Simulation summary

| Crystal | Symmetry | Case | Functional | Result |
|---|---|---|---|---|
| Mg₃Ga₂SnO₈ | Cm | - | HSE06 | cell parameter a 16.96 angstrom; b 3.270 angstrom; cell parameter along the c axis 5.657 angstrom |
| Ga₂AlAs₃ | P31m | - | HSE06 | cell parameter a 6.942 angstrom; cell parameter along the c axis 6.597 angstrom; density 4.719 g/cm3; mean nearest-neighbour distance 2.457 angstrom; minimum distance between any two atoms 2.455 angstrom |
| HfCo6Ga5 | Cmmm | - | r2SCAN | cell parameter a 4.113 angstrom; b 12.33 angstrom; cell parameter along the c axis 5.810 angstrom; density 9.929 g/cm3; mean nearest-neighbour distance 2.474 angstrom; minimum distance between any two atoms 2.451 angstrom |
| hexagonal Mn₃Ge | - | platinum substituting for germanium, 1 of 6 replaced | r2SCAN | cell parameter a 5.436 angstrom; cell parameter along the c axis 4.369 angstrom; mean dopant–neighbour distance over the 12 closest atoms 2.741 angstrom; volume change per atom -0.510 % |